DFT results

Within rev-vdW-DF2, carbon diffusing through bulk copper (remark: the same calculation in r2SCAN missed its lab check) is found to have an E(substitutional C) − E(most stable C state there) of 1.00 eV and a relative energy of interstitial C, referenced to the most stable C state there of 0.00 eV.